First-principles data

Al2Pt4MnCr (space group P4mm) by AM05 => density of states within about 0.4 eV of the Fermi level 0.523 states/eV per atom, largest spin moment on one atom 3.557 μB
Hf2SiNi4Ge4 (space group Immm) by GGA-PBEsol => density of states within about 0.4 eV of the Fermi level 0.453 states/eV per atom, shear modulus (Hill average) 67.85 GPa, Young's modulus (Hill average) 177.4 GPa, Poisson's ratio (Hill average) 0.307, longitudinal speed of sound in a polycrystal 5.082 km/s, transverse speed of sound in a polycrystal 2.681 km/s
HfRhPb (space group Pnma), -0.75% uniaxial strain along [100] by r²SCAN => density of states within about 0.4 eV of the Fermi level 0.529 states/eV per atom, energy relative to the unstrained cell 0.332 meV/atom, uniaxial stress, positive in tension -0.568 GPa
Ga2Ir2Fe2TiZr (space group P-4m2), P-4m2 configuration, 67% heteroatomic pairs by MS-B86bl => density of states within about 0.4 eV of the Fermi level 0.211 states/eV per atom
Nb3TiSi2Sn2 (space group P-6m2) by GGA-PBEsol => density of states within about 0.4 eV of the Fermi level 0.520 states/eV per atom
Sr2Fe2O5 (space group Pbcm), +1.6% uniaxial strain along [010], other dimensions held by r2SCAN+rVV10 => density of states within about 0.4 eV of the Fermi level 0.170 states/eV per atom, spin polarisation near the Fermi level -67.32 %, largest spin moment on one atom 3.817 μB [measured: unstrained Sr2Fe2O5 (Pnma): ordered moment = 4.5 μB (for Fe, 77 K)]
SnCr3N (space group Pm-3m) by HSE => density of states within about 0.4 eV of the Fermi level 0.405 states/eV per atom, largest spin moment on one atom 2.721 μB
WCrZr (space group P-4m2) by r²SCAN => density of states within about 0.4 eV of the Fermi level 0.661 states/eV per atom
Ni7RuGe4 (space group P-3m1) by TASK => density of states within about 0.4 eV of the Fermi level 0.540 states/eV per atom
PbSnZn2As2Sb2 (space group Fmm2) by r²SCAN => density of states within about 0.4 eV of the Fermi level 0.134 states/eV per atom, energy relative to the C2 order 1.136 meV/atom
Ru3AgNi2Pt2 (space group Amm2) by SG4 (remark: doubtful: the average over energy may be far from the value at the Fermi level itself, and can even change the other way) => density of states within about 0.4 eV of the Fermi level 1.390 states/eV per atom
GaInMo2O8 (space group Imm2) by MN15-L => density of states within about 0.4 eV of the Fermi level 0.196 states/eV per atom, spin polarisation near the Fermi level 99.40 %, largest spin moment on one atom 1.436 μB
MoTi3HfS10 (space group P3m1) by r2SCAN+rVV10 => density of states within about 0.4 eV of the Fermi level 0.251 states/eV per atom
MnFe8Pt3Pd4 (space group P4mm), on the lattice of MnFe8Co3Pd4 by HSE => density of states within about 0.4 eV of the Fermi level 0.341 states/eV per atom, spin polarisation near the Fermi level -50.03 %, largest spin moment on one atom 3.646 μB
Sc2Al3SiGe (space group P-1), +4.5% biaxial strain in the (001) plane by HSE => density of states within about 0.4 eV of the Fermi level 0.270 states/eV per atom
NiCoIr6 (space group C2/m), FM configuration by LDA => density of states within about 0.4 eV of the Fermi level 1.189 states/eV per atom, largest spin moment on one atom 0.002 μB